DFT results

## the reaction Ru(C6H6)(chd)* → Ru(cyclo[CH2CHCHCHCHCH])(C6H6)* + H* on Ru(0001) precovered with 7.5 H per nm², 1.59 nm² cell, chd: 1,3-cyclohexadiene
harmonic transition-state theory on optB88-vdW//rev-vdW-DF2 results
remark: the same calculation in rev-vdW-DF2 missed its lab check on clean surfaces' barriers; any barrier to entering the layer is left out; may be too fast, as any rise to the separated fragments isn't counted
log10 of the reactive sticking coefficient at 300 °C, neglecting site blocking by the layer: -0.5

## reaction Mo(CH2CHCH2)Cp(CO)2* → Mo(CH2CHCH2)(CO)2* + (Cp)* on Mo(110) precovered with 4.6 H per nm², 1.75 nm² cell
harmonic transition-state theory on RPBE//rev-vdW-DF2 results
remark: may be too fast, as any rise to the separated fragments isn't counted; DFT didn't follow the whole path
log10 of the reactive sticking coefficient at 300 °C, neglecting site blocking by the layer: -4.8